Computed values

[r2SCAN+U] CaCuMg30O32 (space group P4/mmm): mean net atomic charge of Ca from Bader analysis = 1.48 e, mean net atomic charge of Cu from Bader analysis = 1.18 e, mean net atomic charge of Mg from Bader analysis = 1.74 e, mean net atomic charge of O from Bader analysis = -1.72 e